Computed values

Compound & System & Functional & Remark & Mean initial-state In 1s binding-energy shift (of the 10 bonded to 5 O, relative to the mean of all) [eV] & Mean initial-state In 1s binding-energy shift (of the 13 bonded to 6 O, relative to the mean of all) [eV] \\
\hline
amorphous InGaZnO$_4$ quenched at 270 K/ps & 24 In atoms, pristine structure from quench run 6 & r2SCAN meta-GGA & not checked against measurements; a learned potential made the glass & 0.05 & -0.06 \\